Simulation summary

[r2SCAN] K2FeNp3O12 (space group C2/m): nearest-neighbour Np–O distance = 1.91 angstrom, nearest-neighbour Fe–O distance = 1.97 angstrom, nearest-neighbour K–O distance = 3.00 angstrom
[r2SCAN] LaPdBN (space group P4/nmm, No. 129): nearest-neighbour B–N distance = 1.41 angstrom, nearest-neighbour Pd–B distance = 2.32 angstrom, nearest-neighbour La–N distance = 2.51 angstrom
[r2SCAN] erbium nickel indium germanide (Er4Ni2InGe4) (space group C2/m, No. 12): nearest-neighbour Ni–Ge distance = 2.35 angstrom, nearest-neighbour In–Ge distance = 2.82 angstrom, nearest-neighbour Er–Ge distance = 2.88 angstrom
[r2SCAN] LaMg3P3 (space group R-3): nearest-neighbour Mg–P distance = 2.56 angstrom, nearest-neighbour La–P distance = 3.00 angstrom
[r2SCAN] SrAgIn2 (space group R-3m): nearest-neighbour Ag–In distance = 2.84 angstrom, nearest-neighbour Sr–In distance = 3.47 angstrom
[r2SCAN+rVV10] Au2Sn2Sb (space group Cc): nearest-neighbour Au–Sn distance = 2.69 angstrom, nearest-neighbour Au–Sb distance = 2.76 angstrom
[r2SCAN+rVV10] Rb4PdSbCl12 (space group P4/mmm, No. 123): nearest-neighbour Pd–Cl distance = 2.33 angstrom, nearest-neighbour Sb–Cl distance = 2.49 angstrom, nearest-neighbour Rb–Cl distance = 3.44 angstrom
[r2SCAN] LaCeCuS4 (space group P21/m): nearest-neighbour Cu–S distance = 2.24 angstrom, nearest-neighbour Ce–S distance = 2.81 angstrom, nearest-neighbour La–S distance = 2.87 angstrom
[r2SCAN] barium ruthenium silicide (BaRu4Si4) (space group P42/n, No. 86): nearest-neighbour Ru–Si distance = 2.31 angstrom, nearest-neighbour Ba–Ru distance = 3.28 angstrom
[r2SCAN] Ac2O2(CN2) (space group P-3m1, No. 164): nearest-neighbour C–N distance = 1.23 angstrom, nearest-neighbour Ac–O distance = 2.48 angstrom
[r2SCAN] Hf5In3B (space group P63/mcm): nearest-neighbour Hf–B distance = 2.40 angstrom, smallest hafnium–hafnium separation d_min = 2.86 angstrom, nearest-neighbour Hf–In distance = 2.94 angstrom
[r2SCAN] Sc2TaPd9 intermetallic (space group P4/mmm, No. 123): smallest palladium–palladium separation d_min = 2.74 angstrom, nearest-neighbour Ta–Pd distance = 2.74 angstrom, nearest-neighbour Sc–Pd distance = 2.76 angstrom
[r2SCAN] MnCu15Au4 (space group P4/mmm): smallest copper–copper separation d_min = 2.58 angstrom, nearest-neighbour Mn–Cu distance = 2.58 angstrom, nearest-neighbour Cu–Au distance = 2.63 angstrom
[r2SCAN] Ir3AuZn4 (space group I4/mmm): nearest-neighbour Ir–Zn distance = 2.57 angstrom, nearest-neighbour Au–Zn distance = 2.66 angstrom
[r2SCAN+U] Li4Co3Mn(PO4)4 (space group Pm, No. 6): nearest-neighbour P–O distance = 1.52 angstrom, nearest-neighbour Co–O distance = 2.06 angstrom, nearest-neighbour Li–O distance = 2.07 angstrom, nearest-neighbour Mn–O distance = 2.11 angstrom
[r2SCAN] FeRh2Ir5 intermetallic (space group I4/mmm, No. 139): nearest-neighbour Fe–Ir distance = 2.69 angstrom, smallest iridium–iridium separation d_min = 2.69 angstrom, smallest rhodium–rhodium separation d_min = 2.69 angstrom
[r2SCAN+rVV10] yttrium zinc antimonide (Y2ZnSb) (space group Amm2, No. 38): nearest-neighbour Zn–Sb distance = 2.80 angstrom, nearest-neighbour Y–Zn distance = 2.94 angstrom
[r2SCAN+U+rVV10] lead manganese tin chloride (PbMnSn2Cl8) (space group P-1, No. 2): nearest-neighbour Mn–Cl distance = 2.53 angstrom, nearest-neighbour Sn–Cl distance = 2.62 angstrom, nearest-neighbour Pb–Cl distance = 2.88 angstrom
[r2SCAN+U] barium strontium uranium oxide (Ba3SrU2O9) (space group C2, No. 5): nearest-neighbour U–O distance = 2.08 angstrom, nearest-neighbour Sr–O distance = 2.45 angstrom, nearest-neighbour Ba–O distance = 2.66 angstrom
[r2SCAN] calcium palladium bismuth arsenide (Ca3Pd4Bi2As2) (space group P-3m1, No. 164): nearest-neighbour Pd–As distance = 2.65 angstrom, nearest-neighbour Pd–Bi distance = 2.76 angstrom, nearest-neighbour Ca–Pd distance = 2.98 angstrom
[r2SCAN] WRu6Al5 (space group Cmmm): nearest-neighbour Ru–Al distance = 2.58 angstrom, nearest-neighbour W–Ru distance = 2.60 angstrom
[r2SCAN] K(IF5)2(HF2) (space group I4/mcm, No. 140): nearest-neighbour H–F distance = 1.14 angstrom, nearest-neighbour I–F distance = 1.86 angstrom, nearest-neighbour K–F distance = 2.67 angstrom
[r2SCAN] erbium nickel boride (Er3Ni13B2) (space group P6/mmm, No. 191): nearest-neighbour Ni–B distance = 2.02 angstrom, smallest nickel–nickel separation d_min = 2.40 angstrom, nearest-neighbour Er–B distance = 2.81 angstrom, nearest-neighbour Er–Ni distance = 2.81 angstrom
[r2SCAN] ScTi5 intermetallic (space group C2/c, No. 15): smallest titanium–titanium separation d_min = 2.63 angstrom, nearest-neighbour Sc–Ti distance = 2.73 angstrom
[r2SCAN] Ba6ZnGa3 intermetallic (space group P21/m, No. 11): smallest gallium–gallium separation d_min = 3.06 angstrom, nearest-neighbour Ba–Ga distance = 3.27 angstrom, nearest-neighbour Ba–Zn distance = 3.32 angstrom
[r2SCAN] gold indium tin sulfide (AuIn3Sn2S8) (space group R3m, No. 160): nearest-neighbour Au–S distance = 2.48 angstrom, nearest-neighbour Sn–S distance = 2.55 angstrom, nearest-neighbour In–S distance = 2.64 angstrom
[r2SCAN] TiPd5Ag2 (space group I4/mmm): smallest palladium–palladium separation d_min = 2.71 angstrom, nearest-neighbour Ti–Pd distance = 2.71 angstrom, nearest-neighbour Pd–Ag distance = 2.83 angstrom
[r2SCAN+rVV10] YPSe4 (space group P21/c, No. 14): nearest-neighbour P–Se distance = 2.16 angstrom, nearest-neighbour Y–Se distance = 2.86 angstrom
[r2SCAN] PtAuGa2 intermetallic (space group C2/m, No. 12): nearest-neighbour Pt–Ga distance = 2.57 angstrom, nearest-neighbour Pt–Au distance = 2.70 angstrom
[r2SCAN] La2NpN4 (space group Pbam): nearest-neighbour Np–N distance = 2.02 angstrom, nearest-neighbour La–N distance = 2.50 angstrom
[r2SCAN] strontium manganese nickel arsenide (SrMnNiAs2) (space group I-4m2, No. 119): nearest-neighbour Mn–As distance = 2.42 angstrom, nearest-neighbour Ni–As distance = 2.42 angstrom, nearest-neighbour Sr–As distance = 3.32 angstrom
[r2SCAN] Ir2GeAs (space group Pmc21, No. 26): nearest-neighbour Ir–As distance = 2.43 angstrom, nearest-neighbour Ir–Ge distance = 2.45 angstrom